First-principles data

6H-SiC (No. 186) ((0001) in-plane biaxial strain of +1.6%, no out-of-plane cell relaxation) was studied in DFT-PBE, where its mean distance to the closest neighbouring atom equals 1.910 Å, its d_min(C–first shell) equals 1.908 Å and its largest C–ligand distance in the first coordination shell equals 1.924 Å.
Within Stillinger-Weber (force field), wurtzite CdTe (No. 186) (+2.25% shear, axes [0001] and [11̄00]) is found to have an E(ε) − E(0) of 0.770 meV atom⁻¹ and a τ_shear of 0.316 GPa.
ordered Ga₁.₅Al₀.₅O₃ (No. 8) was studied in DFT (LDA), where its electron band mass equals 0.27 mₑ.
As measured, V (Im-3m) has a shear modulus of 46.7 GPa (A2), a Young's modulus of 131 GPa (bcc, 298 K), a C11 of 228.7 GPa (bcc, 298 K), a C12 of 119 GPa (cubic, single crystal, 293 K), a C44 of 43.76 GPa (single crystal, 300 K, adiabatic) and a Poisson's ratio of 0.36 (commercial-purity metal). Within CHGNet 0.3.0 (machine-learned potential), V (Im-3m) is found to have a G_VRH of 47.02 GPa, a Hill Young's modulus E_H of 128.6 GPa, a C11 of 231.6 GPa, a C12 of 126.0 GPa, a C44 of 43.52 GPa and a Poisson's ratio (Voigt–Reuss–Hill average) of 0.367.